{"formula": "Y3Mg3IrCuZn", "sg": "P-6", "xc": "r²SCAN", "C11 [GPa]": 90.5, "C12 [GPa]": 42.0, "C13 [GPa]": 60.3, "C33 [GPa]": 89.1, "C44 [GPa]": 40.1}
{"formula": "ordered Y3PSe0.5S1.5", "sg": "No. 12", "xc": "r²SCAN", "C46 [GPa]": -11.9}
{"formula": "K3Na2SnAs3", "sg": "No. 64", "xc": "r2SCAN+rVV10", "C11 [GPa]": 44.9, "C12 [GPa]": 10.1, "C13 [GPa]": 15.0, "C22 [GPa]": 42.4, "C23 [GPa]": 16.2, "C33 [GPa]": 41.2}
{"formula": "Ni4Al", "sg": "I4/m", "xc": "r²SCAN", "C16 [GPa]": -41.3}
{"formula": "TmCuIn", "sg": "No. 189", "xc": "r²SCAN", "C11 [GPa]": 153, "C12 [GPa]": 41.5, "C13 [GPa]": 76.5, "C33 [GPa]": 103, "C44 [GPa]": 73.8}
{"formula": "HfFe2Si2", "sg": "No. 57", "xc": "r²SCAN", "C44 [GPa]": 103, "C55 [GPa]": 63.8, "C66 [GPa]": 100}
{"formula": "Ca2Zn(BO3)2", "sg": "No. 12", "xc": "r²SCAN", "C11 [GPa]": 204, "C12 [GPa]": 84.4, "C13 [GPa]": 82.2, "C22 [GPa]": 296, "C23 [GPa]": 62.9, "C33 [GPa]": 185}
{"formula": "LiMn4O8", "sg": "P212121", "xc": "r2SCAN+U", "C11 [GPa]": 183, "C12 [GPa]": 99.2, "C13 [GPa]": 81.3, "C22 [GPa]": 184, "C23 [GPa]": 82.4, "C33 [GPa]": 187}